DFT results

Ca2LaAlN (P2/m) was studied in r2SCAN, where its average DOS within approximately ±0.4 eV of the Fermi level equals 0.741 states/eV per atom.

A neutral vacancy on the Cr sublattice in Ta2CrB6 (P6/mmm) (36-atom host supercell) was studied in r2SCAN, where its average DOS within approximately ±0.4 eV of the Fermi level equals 0.213 states/eV per atom and its spin polarization ratio near the Fermi energy equals 2.93 %.

Within OFR2, cubic BaMoO3 is found to have an average DOS within approximately ±0.4 eV of the Fermi level of 0.391 states/eV per atom.

Within PBEsol, a neutral vacancy on the Ti sublattice (site 2 of 2) in Ti2VMo5N4 (Pmm2) (24-atom host supercell) is found to have an average DOS within approximately ±0.4 eV of the Fermi level of 0.592 states/eV per atom.